DFT results

compound & space group & system & theory & density of states within about 0.2 eV of the Fermi level [states/eV per atom] & spin polarisation near the Fermi level [%] & largest spin moment on one atom [μB] \\
\hline
Ta$_{2}$Mn$_{3}$Al & P4/mmm, tetragonal & ε$_{biax}$ = -3.6% in the (110) plane, all other strains zero & LDA & 0.997 & -49.91 & 0.652 \\